Formula & Symmetry & Theory & Bulk modulus [GPa] \\
\hline
Cs4SiS4 & P4_2/nmc & r2SCAN & 18 \\